When amorphous Ge–Sb–S (30 at.% Ge, 21 at.% Sb and 49 at.% S) is calculated with r²SCAN with HSE06's shift (remark: a learned potential made the glass; this method failed a lab check: Tauc gap, between like materials), the calculated optical band gap (Tauc) is 1.06 eV.